Calculated properties

As2 Li2 Th1 (P-3m1, No. 164) was studied in HSE06, where its calculated least direct gap equals 1.84 eV, its calculated band gap with spin-orbit coupling equals 1.36 eV and its calculated least direct gap with spin-orbit coupling equals 1.68 eV.
Within r2SCAN+rVV10, Ba4 La1 Se5 (I4/mmm, No. 139) is found to have a daylight through a 10 nm film of 93 %, a width of hyperbolic range of 0.00 eV and a mean interband ε2 from 800 to 2500 nm of 2.0.
Within r2SCAN, Cu2 La1 O2 Se2 Y1 (P4mm, No. 99) is found to have a distance to the next valence band of 0.00 eV.
Within r2SCAN, Al6 Mn2 Zr3 (Pmmn, No. 59) is found to have a mean Bader charge (Zr) of 1.15 e, a mean Bader charge (Mn) of -0.61 e and a mean Bader charge (Al) of -0.37 e.
Within r2SCAN, Ba5Sn3 (I4/mcm) is found to have an interband ε2 (3 eV) of 9.0 and an interband ε2 (5 eV) of 4.7.
Eu1 Zn5 (P6/mmm, No. 191) was studied in r2SCAN, where its mean Bader basin volume (Eu) equals 20.1 Å³ and its mean Bader basin volume (Zn) equals 17.0 Å³.
Co2 Ni1 Se4 (Fd-3m, No. 227) was studied in r2SCAN, where its field gradient Vzz (Ni) equals 0.00 ×10²¹ V/m², its field gradient Vzz (Co) equals -2.57 ×10²¹ V/m², its field gradient's asymmetry (Co) equals 0.00, its quadrupole coupling size (Co) equals 26.1 MHz, its highest NQR line (Co) equals 5.60 MHz and its field gradient Vzz (Se) equals -0.18 ×10²¹ V/m².
Ti12In3Sn (Pmmm) was studied in r2SCAN, where its net moment equals 0.87 μB/atom.